Simulation summary

Calculations on KNa8Ag4 [I4/mmm] with DFT-r2SCAN yield a phonon-limited resistivity at 300 K along the most conductive direction (r2SCAN, with any spin-orbit correction) of 4.65 μΩ-cm.
With DD-RSH-CAM with spin-orbit coupling, we obtain for Ba2S3 [I41md] a calculated excess of the smallest direct bandgap over the fundamental bandgap at the DD-RSH-CAM level of 0.00 eV.